We ran MACE-MPA-0 (machine-learned potential) on rhombohedral Ti<sub>3</sub>MnS<sub>6</sub> in R-3 and found that its G<sub>VRH</sub> is 45.76 GPa, its modulus of elasticity (Hill average) is 107.3 GPa, its c<sub>11</sub> is 146.0 GPa, its c<sub>12</sub> is 27.51 GPa, its c<sub>13</sub> is 19.98 GPa and its c<sub>33</sub> is 83.56 GPa. When CdMg4SeTe4 in Imm2 is calculated with SevenNet-l3i5 (machine-learned potential), the G<sub>VRH</sub> is 12.09 GPa, the modulus of elasticity (Hill average) is 32.18 GPa, the isotropic Poisson ratio (VRH) is 0.331, the v<sub>L</sub> (polycrystal) is 3.473 km/s, the speed of sound (shear waves, polycrystal) is 1.745 km/s and the Θ<sub>D</sub> (elastic) is 180.9 K. When rhombohedral Pd<sub>2</sub>S<sub>3</sub> in R-3 is calculated with PET-OMAD-S (machine-learned potential), the G<sub>VRH</sub> is 27.10 GPa, the modulus of elasticity (Hill average) is 71.77 GPa, the c<sub>11</sub> is 117.5 GPa, the c<sub>12</sub> is 54.15 GPa, the c<sub>13</sub> is 46.77 GPa and the c<sub>33</sub> is 89.23 GPa. We ran SevenNet-l3i5 (machine-learned potential) on Tl4S5Te in I4/m and found that its G<sub>VRH</sub> is 11.73 GPa, its modulus of elasticity (Hill average) is 31.52 GPa, its c<sub>11</sub> is 50.86 GPa, its c<sub>12</sub> is 20.60 GPa, its c<sub>13</sub> is 24.62 GPa and its c<sub>33</sub> is 63.74 GPa. We ran optPBE-vdW on tetragonal Ga<sub>2</sub>AsBi in I-42d and found that its G<sub>VRH</sub> is 27.11 GPa, its modulus of elasticity (Hill average) is 67.52 GPa, its c<sub>11</sub> is 69.95 GPa, its c<sub>12</sub> is 31.17 GPa, its c<sub>13</sub> is 31.67 GPa and its c<sub>33</sub> is 68.79 GPa. We ran MACE-MPA-0 (machine-learned potential) on Na2YLaTe4 in P2/m and found that its G<sub>VRH</sub> is 16.00 GPa, its modulus of elasticity (Hill average) is 39.46 GPa, its isotropic Poisson ratio (VRH) is 0.233, its v<sub>L</sub> (polycrystal) is 3.096 km/s, its speed of sound (shear waves, polycrystal) is 1.826 km/s and its Θ<sub>D</sub> (elastic) is 186.1 K. When Ba5Mg in C2/m is calculated with PET-OMat-S (machine-learned potential), the G<sub>VRH</sub> is 5.91 GPa, the modulus of elasticity (Hill average) is 14.44 GPa, the isotropic Poisson ratio (VRH) is 0.221, the v<sub>L</sub> (polycrystal) is 2.180 km/s, the speed of sound (shear waves, polycrystal) is 1.305 km/s and the Θ<sub>D</sub> (elastic) is 111.9 K. We ran r²SCAN on Lu2S2Te in P-3m1 and found that its G<sub>VRH</sub> is 26.19 GPa, its modulus of elasticity (Hill average) is 69.87 GPa, its c<sub>11</sub> is 100.1 GPa, its c<sub>12</sub> is 60.09 GPa and its c<sub>13</sub> is 51.41 GPa. When cubic CoPd<sub>7</sub> in Fm-3m is calculated with PET-OMat-S (machine-learned potential), the G<sub>VRH</sub> is 52.17 GPa, the modulus of elasticity (Hill average) is 140.9 GPa, the c<sub>11</sub> is 192.9 GPa, the c<sub>12</sub> is 138.6 GPa, the c<sub>44</sub> is 80.60 GPa and the isotropic Poisson ratio (VRH) is 0.350. When orthorhombic Hf<sub>2</sub>FeGe in Cmcm is calculated with MACE-MPA-0 (machine-learned potential), the G<sub>VRH</sub> is 64.61 GPa, the modulus of elasticity (Hill average) is 166.0 GPa, the isotropic Poisson ratio (VRH) is 0.285, the v<sub>L</sub> (polycrystal) is 4.227 km/s, the speed of sound (shear waves, polycrystal) is 2.319 km/s and the Θ<sub>D</sub> (elastic) is 300.7 K. When ScBiTe in P4/nmm is calculated with HSE06, the G<sub>VRH</sub> is 28.25 GPa, the modulus of elasticity (Hill average) is 73.98 GPa, the c<sub>11</sub> is 107.2 GPa, the c<sub>12</sub> is 70.16 GPa, the c<sub>13</sub> is 27.69 GPa and the c<sub>33</sub> is 120.0 GPa. When rhombohedral Fe<sub>6</sub>CdSi in R-3m is calculated with PET-OMat-S (machine-learned potential), the G<sub>VRH</sub> is 42.07 GPa, the modulus of elasticity (Hill average) is 99.17 GPa, the c<sub>11</sub> is 156.7 GPa, the c<sub>12</sub> is 5.80 GPa, the c<sub>13</sub> is -6.89 GPa and the c<sub>33</sub> is 165.6 GPa. We ran PET-OMat-S+D3(BJ) (machine-learned potential) on hexagonal indium(II) selenide in P6<sub>3</sub>mc and found that its G<sub>VRH</sub> is 14.13 GPa, its modulus of elasticity (Hill average) is 36.26 GPa, its c<sub>11</sub> is 61.59 GPa, its c<sub>12</sub> is 23.25 GPa, its c<sub>13</sub> is 13.49 GPa and its c<sub>33</sub> is 37.72 GPa. When monoclinic La<sub>2</sub>FeRu<sub>2</sub>Ni in C2/m is calculated with MACE-MPA-0 (machine-learned potential), the G<sub>VRH</sub> is 22.85 GPa, the modulus of elasticity (Hill average) is 64.18 GPa, the isotropic Poisson ratio (VRH) is 0.404, the v<sub>L</sub> (polycrystal) is 3.965 km/s, the speed of sound (shear waves, polycrystal) is 1.591 km/s and the Θ<sub>D</sub> (elastic) is 203.9 K. When hexagonal WNi<sub>7</sub> in P-6m2 is calculated with PBEsol, the G<sub>VRH</sub> is 97.77 GPa, the modulus of elasticity (Hill average) is 259.8 GPa, the c<sub>11</sub> is 405.6 GPa, the c<sub>12</sub> is 193.3 GPa, the c<sub>13</sub> is 157.8 GPa and the c<sub>33</sub> is 444.0 GPa. We ran SevenNet-l3i5 (machine-learned potential) on tetragonal Ag<sub>7</sub>Cu in I4/mmm and found that its G<sub>VRH</sub> is 23.62 GPa, its modulus of elasticity (Hill average) is 65.60 GPa, its c<sub>11</sub> is 117.3 GPa, its c<sub>12</sub> is 89.48 GPa, its c<sub>13</sub> is 88.73 GPa and its c<sub>33</sub> is 117.8 GPa. When monoclinic TaWV<sub>2</sub>C<sub>4</sub> in C2/m is calculated with PBEsol, the G<sub>VRH</sub> is 213.2 GPa, the modulus of elasticity (Hill average) is 527.9 GPa, the isotropic Poisson ratio (VRH) is 0.238, the v<sub>L</sub> (polycrystal) is 7.508 km/s, the speed of sound (shear waves, polycrystal) is 4.402 km/s and the Θ<sub>D</sub> (elastic) is 681.0 K. When cubic ScPtCuSn in F-43m is calculated with PET-OMat-S (machine-learned potential), the G<sub>VRH</sub> is 23.25 GPa, the modulus of elasticity (Hill average) is 65.56 GPa, the c<sub>11</sub> is 126.2 GPa, the c<sub>12</sub> is 118.7 GPa, the c<sub>44</sub> is 60.71 GPa and the isotropic Poisson ratio (VRH) is 0.410. We ran MACE-MPA-0 (machine-learned potential) on Sc2Ir3Pb2 in R3m and found that its G<sub>VRH</sub> is 47.34 GPa, its modulus of elasticity (Hill average) is 126.3 GPa, its c<sub>11</sub> is 199.0 GPa, its c<sub>12</sub> is 108.7 GPa, its c<sub>13</sub> is 81.74 GPa and its c<sub>33</sub> is 198.1 GPa. We ran SevenNet-0 (machine-learned potential) on hexagonal Y<sub>3</sub>Pt<sub>2</sub>In<sub>3</sub> in P-62m and found that its G<sub>VRH</sub> is 19.40 GPa, its modulus of elasticity (Hill average) is 53.68 GPa, its c<sub>11</sub> is 107.5 GPa, its c<sub>12</sub> is 75.33 GPa, its c<sub>13</sub> is 61.25 GPa and its c<sub>33</sub> is 89.80 GPa. When C4Cl3CoO4Si in R3 is calculated with r2SCAN+D3(BJ), the G<sub>VRH</sub> is 3.68 GPa, the modulus of elasticity (Hill average) is 9.69 GPa, the c<sub>11</sub> is 15.14 GPa, the c<sub>12</sub> is 8.66 GPa and the c<sub>13</sub> is 1.96 GPa. Experimentally, AlSb (F-43m) has a shear modulus of 33 GPa (polycrystal, 298 K), a Knoop hardness of 400 kgf/mm² and a longitudinal speed of sound of 4.85 km/s (298 K). Experimentally, AlSb (zincblende, F-43m) has a Young's modulus of 79.4 GPa (isotropic polycrystal average) and a Poisson's ratio of 0.33. We ran PET-OMat-S (machine-learned potential) on wurtzite AlSb in P63mc and found that its G<sub>VRH</sub> is 28.14 GPa, its modulus of elasticity (Hill average) is 70.38 GPa, its total energy with respect to the Pa-3 structure is -107.5 meV per atom, its isotropic Poisson ratio (VRH) is 0.251, its H<sub>V</sub> (empirical estimate) is 4.249 GPa and its v<sub>L</sub> (polycrystal) is 4.549 km/s. When monoclinic tritin tetraoxide in P2<sub>1</sub>/c is calculated with LDA, the G<sub>VRH</sub> is 30.19 GPa, the modulus of elasticity (Hill average) is 74.15 GPa and the isotropic Poisson ratio (VRH) is 0.228. We ran SevenNet-0 (machine-learned potential) on Y2MnAl4Ge2 in I4/mmm and found that its G<sub>VRH</sub> is 27.05 GPa, its modulus of elasticity (Hill average) is 73.86 GPa, its c<sub>11</sub> is 131.4 GPa, its c<sub>12</sub> is 77.00 GPa, its c<sub>13</sub> is 69.00 GPa and its c<sub>33</sub> is 128.3 GPa. When monoclinic indium digermanate in C2/m (at 9 GPa) is calculated with MACE-MPA-0+D3(BJ) (machine-learned potential), the G<sub>VRH</sub> is 49.72 GPa, the modulus of elasticity (Hill average) is 135.3 GPa, the isotropic Poisson ratio (VRH) is 0.360, the v<sub>L</sub> (polycrystal) is 6.207 km/s, the speed of sound (shear waves, polycrystal) is 2.900 km/s and the Θ<sub>D</sub> (elastic) is 419.6 K. We ran SevenNet-0 (machine-learned potential) on Sc4AsSe3 in I4/mmm and found that its G<sub>VRH</sub> is 28.66 GPa, its modulus of elasticity (Hill average) is 76.22 GPa, its c<sub>11</sub> is 147.1 GPa, its c<sub>12</sub> is 38.04 GPa, its c<sub>13</sub> is 37.73 GPa and its c<sub>33</sub> is 151.4 GPa. When orthorhombic In<sub>4</sub>P<sub>2</sub>NSb in Pmm2 is calculated with PBEsol, the G<sub>VRH</sub> is 27.92 GPa, the modulus of elasticity (Hill average) is 73.40 GPa, the isotropic Poisson ratio (VRH) is 0.315, the H<sub>V</sub> (empirical estimate) is 4.216 GPa, the v<sub>L</sub> (polycrystal) is 4.287 km/s and the speed of sound (shear waves, polycrystal) is 2.230 km/s. We ran MACE-MPA-0 (machine-learned potential) on Zr2V2S7Se in Cm and found that its G<sub>VRH</sub> is 20.31 GPa, its modulus of elasticity (Hill average) is 51.44 GPa, its isotropic Poisson ratio (VRH) is 0.266, its v<sub>L</sub> (polycrystal) is 4.084 km/s, its speed of sound (shear waves, polycrystal) is 2.304 km/s and its Θ<sub>D</sub> (elastic) is 275.4 K. When Au5Zn4Al in P4/mmm is calculated with PET-OMAD-S (machine-learned potential), the G<sub>VRH</sub> is 17.48 GPa, the modulus of elasticity (Hill average) is 50.14 GPa, the c<sub>11</sub> is 130.5 GPa, the c<sub>12</sub> is 125.2 GPa, the c<sub>13</sub> is 125.2 GPa and the c<sub>33</sub> is 133.0 GPa. We ran PET-OMat-S (machine-learned potential) on tetragonal Y<sub>2</sub>Hf<sub>3</sub>ScRh<sub>6</sub> in I4mm and found that its G<sub>VRH</sub> is 45.81 GPa, its modulus of elasticity (Hill average) is 123.6 GPa, its c<sub>11</sub> is 203.1 GPa, its c<sub>12</sub> is 104.2 GPa, its c<sub>13</sub> is 104.5 GPa and its c<sub>33</sub> is 199.1 GPa. We ran MACE-MPA-0 (machine-learned potential) on monoclinic Li<sub>3</sub>AgI<sub>4</sub> in Pc and found that its G<sub>VRH</sub> is 4.42 GPa, its modulus of elasticity (Hill average) is 12.09 GPa, its highest phonon frequency at q = 0 for the cell used in the calculation is 275.1 1/cm, its ΔE relative to the I-42m configuration is 0.042 meV per atom, its isotropic Poisson ratio (VRH) is 0.368 and its v<sub>L</sub> (polycrystal) is 2.354 km/s. When Sc6AlGaO in P42/mmc is calculated with SevenNet-0 (machine-learned potential), the G<sub>VRH</sub> is 32.11 GPa, the modulus of elasticity (Hill average) is 87.71 GPa, the highest phonon frequency at q = 0 for the cell used in the calculation is 341.1 1/cm, the ΔE relative to the F-43m configuration is 0.013 meV per atom, the isotropic Poisson ratio (VRH) is 0.366 and the v<sub>L</sub> (polycrystal) is 6.311 km/s.